{"compound": "monoclinic Ga3Al2N2SbP2", "space_group": "#8", "method": "HSE06", "remark": "doubtful: it includes the strain energy of another functional's geometry", "mixing energy relative to Ga3Al2N2P3 and Ga3Al2N2Sb3 in the Cm structure [meV/atom]": 25.25}